| compound | space group | theory | volume [Å³ per atom] |
|---|---|---|---|
| HoMn12 | I-4m2 | DFT (r2SCAN) | 15.8 |